Calculated properties

aminated m-HfO<sub>2</sub>(001) slab carrying bridge-bonded NH<sub>2</sub> (3.8 nm⁻²) and bridge-bonded OH (3.8 nm⁻²), reaction HfCl4 → HfCl3* + Cl*, 1.06 nm² supercell; r²SCAN+rVV10 (remark: the slab has a lower form); Hf-N distance at the transition state (a bond that the reaction forms): 2.10 Å; Cl-Hf distance at the transition state (a bond that the reaction forms): 2.59 Å; Hf-Cl distance at the transition state (a bond that the reaction breaks): 3.52 Å; lower bound on the transition state's imaginary frequency: 59 cm-1